With r2SCAN+rVV10, we obtain for I-42m Cu2CdGeSe4(001) on P-4m2 Ga2AsP(100) [zincblende (110)] an interfacial work of separation of 0.54 J m-2, a closest atomic contact across the interface of 2.21 Å and a dipole potential step across the interface of 0.30 eV.
With r²SCAN, we obtain for S in place of As or P at the interface of In0.5Ga0.5P on GaAs(001) (1.56×10¹⁴ per cm²) a bulk-to-interface segregation energy ΔE_seg (GaAs bulk reference) of -0.22 eV, a bulk-to-interface segregation energy ΔE_seg (In0.5Ga0.5P bulk reference) of 0.02 eV and an energy change on moving the impurity from the interior of GaAs to the interior of In0.5Ga0.5P of -0.24 eV.